Within RPBE on rescaled r²SCAN geometries, interstitial C in ZrB2 (P6/mmm) (most stable site, C next to 2 B, C taken from CH4 with release of H2) (remark: not checked against measurements) is found to have a heat of solution without zero-point correction of 5.80 eV and an E_sol incl. r2SCAN ZPE of 5.30 eV. Within HSE06 ΔSCF on r²SCAN geometries, an O atom (neighbours Ga at 1.88 Å (which has 4 O), Ga at 2.04 Å (4 O), Ga at 2.04 Å (4 O), In at 2.19 Å (6 O); 2.34 Å from the defect) at interstitial H (charge -1; as H on metal; nearest metals Ga at 1.6 Å, Ga at 1.9 Å, Ga at 2.6 Å, Ga at 2.9 Å and Ga at 3.0 Å) in amorphous In-Ga oxide (In:Ga = 1:5) (remark: not checked against measurements; a learned potential made the glass; usually not the lowest form at this charge; without the cell's charged background, about 0.2 eV higher per unit of positive charge) is found to have a ΔBE(O 1s) relative to the O mean in the defect-free film of 0.24 eV. The Ru(i) defect in NbSi2 (niobium disilicide) (#180) was studied in optB86b-vdW on r²SCAN geometries (remark: not checked against measurements), where its heat of solution of Ru from bulk ruthenium equals 2.43 eV. An O atom (bonded to 2 Ga and 1 Zn; 3.80 Å from the defect) at an O vacancy holding two H (charge +2; as one H on metal and a hydroxyl; the missing O was bonded to 2 Ga and 1 Zn; nearest metals Ga at 1.9 Å, Ga at 1.9 Å, Ga at 3.5 Å, Zn at 3.8 Å and Ga at 3.8 Å) in amorphous Ga-Zn-O with Ga:Zn = 1:1 was studied in HSE06 on r²SCAN geometries (remark: such values missed their lab check; a learned potential made the glass; includes a lasting rearrangement of the glass), where its ¹⁷O C_Q equals 5.38 MHz. An O atom (bonded to 3 Ga; 3.93 Å from the defect) at an O vacancy (charge 0; the missing O was bonded to 3 Ga; nearest metals Ga at 1.4 Å, Ga at 1.6 Å, Ga at 2.3 Å, Ga at 3.1 Å and Ga at 3.6 Å) in amorphous Ga2O3 was studied in HSE06 on r²SCAN geometries (remark: such values missed their lab check; a learned potential made the glass), where its ¹⁷O C_Q equals 5.66 MHz. The etch step (*Si)(*SiH)2SiBr + Br(g) → (*SiH)2SiBr2 + *Si• (Br• breaking the Si-Si back bond) on Si(110), with one H on each top Si atom (1.25 nm² cell) was studied in HSE06-D3(BJ)//r²SCAN+rVV10 with a ωB97M-V cluster correction (remark: not checked against measurements; without the halogen atom's spin-orbit coupling), where its binding energy of the reactant on the surface before reaction (negative if bound) equals -0.33 eV and its ΔE from the separated reactants to the product equals -0.95 eV. gaseous YCl2(OtBu) (name: (tert-butoxo)dichloroyttrium) was studied in binary-encounter-Bethe (BEB) theory on G0W0 levels//ωB97X-D3(BJ) (remark: not checked against measurements), where its ionization rate constant Kiz for Maxwellian electrons at Te = 2 eV equals 4.9e-16 m³/s, its ionization rate constant Kiz for Maxwellian electrons at Te = 3 eV equals 4.6e-15 m³/s, its ionization rate constant Kiz for Maxwellian electrons at Te = 5 eV equals 3.2e-14 m³/s and its ionization rate constant Kiz for Maxwellian electrons at Te = 10 eV equals 1.7e-13 m³/s. An O atom (neighbours Ga at 1.96 Å (which has 5 O), Ga at 1.98 Å (5 O), In at 2.23 Å (5 O), In at 2.29 Å (5 O); 3.21 Å from the defect) at interstitial H (charge -1; as H on metal; nearest metals Ga at 1.8 Å, In at 2.1 Å, In at 2.4 Å, In at 3.3 Å and Ga at 3.5 Å) in amorphous In-Ga-O with In:Ga = 1:2 was studied in r2SCAN (remark: not checked against measurements; a learned potential made the glass; usually not the lowest form at this charge; includes a lasting rearrangement of the glass; without the cell's charged background, about 0.2 eV higher per unit of positive charge; with the core hole its sign may differ), where its initial-state ΔBE(O 1s) vs. the O mean in the defect-free film equals -0.41 eV and its initial-state chemical shift of the O 1s XPS binding energy from the same atom's defect-free value equals -0.56 eV.